Computed values

compound, symmetry, system, theory, remark, result
Hf₂NbSi₂ (100), P4/mbm, a half layer of Nb termination above Si, r²SCAN, -, surface energy 2.56 J/m2
h-boron nitride, -, N antisite on the B site adjacent to Mg incorporated on the B sublattice, r²SCAN, Mg_B–N_B(-2) has rearranged away from the named sites; some electrons of Mg_B–N_B(-2) may be the host's own; the host may rearrange around Mg_B–N_B(-2), transition level above valence band (-1/-2) 4.30 eV